a-InGaZnO4 (cooling rate 270 K/ps), Ga atom (neighbours O at 1.86, 1.90 and 1.91 Å; H at 1.67 and 2.05 Å; nearest metal Zn at 3.17 Å; 1.67 Å from the defect) at an O vacancy holding two H (charge 0; as two H on metals; the missing O was bonded to 1 In, 1 Ga and 2 Zn; nearest metals Ga at 1.8 Å, Zn at 2.0 Å, In at 2.2 Å, Zn at 2.3 Å and In at 3.6 Å) | LAK on r²SCAN geometries (remark: such values missed their lab check; a learned potential made the glass) | quadrupole interaction constant C_Q of the ⁷¹Ga nucleus: 22.7 MHz | asymmetry parameter of the nuclear quadrupole interaction: 0.22